Calculated properties

We ran rev-vdW-DF2//r2SCAN+rVV10 on the reaction O-H* + Ru(acac)3 → O-Ru(acac)2* + Hacac (Ru(acac)3 = tris(acetylacetonato)ruthenium) at a full inhibitor layer of acetic acid (bound by AcOH + OH* → C2H3O2* + H2O; 3.4 per nm²) on a-SiO2 (4.1 OH/nm²) (1.45 nm² of surface per supercell) (remark: not checked against measurements; an unconfirmed saddle; crowded by its periodic images; one patch of a glass that a learned potential made; the slab has a lower form) and found that its ETS − EIS, with the adsorbed state as initial state (IS) is 2.46 eV.
When the reaction GaCl3(g) → GaCl2* + Cl* (dissociative adsorption) at the two atoms of one dimer (bare Si and bare Si) on otherwise hydrogen-terminated Si(001) 2x1 surface (slab model with a 2.36 nm² lateral cell) is calculated with r2SCAN+rVV10 (remark: this method missed its lab check on barriers; a lower path may exist; no saddle was found), the energy barrier measured from the start of the path is 0.00 eV.